DFT results

| compound | system | method | remark | result |
|---|---|---|---|---|
| amorphous InGaZnO4 | O atom (bonded to 3 In and 1 Ga at 1.95 to 2.31 Å), defect-free, quenched sample 1 | r2SCAN with semicore states | such values missed their lab check; a learned potential made the glass | ¹⁷O C_Q 2.29 MHz |
| amorphous In-Ga-Zn oxide (In:Ga:Zn = 2:1:1) | O atom (bonded to 1 In, 2 Ga and 1 Zn at 1.91 to 2.31 Å), defect-free, quenched sample 1 | r2SCAN | such values missed their lab check; a learned potential made the glass | ¹⁷O C_Q 2.59 MHz; asymmetry η_Q of the quadrupole coupling tensor 0.78 |
| amorphous phase of In-Ga-Zn-O with 5:1:6 cation stoichiometry | O atom (bonded to 4 Zn; 3.30 Å from the defect) at an O vacancy holding one H (charge -1; as H on metal; the missing O was bonded to 1 In, 1 Ga and 1 Zn; nearest metals Ga at 1.8 Å, Zn at 2.1 Å, In at 2.7 Å, In at 3.0 Å and Zn at 3.0 Å) | LAK on r2SCAN geometries | such values missed their lab check; a learned potential made the glass; it may ionize in a larger cell; metals trap two of the electrons, and in HSE06 such forms are almost never as stable as charge +1; includes a lasting rearrangement of the glass | ¹⁷O C_Q 1.98 MHz |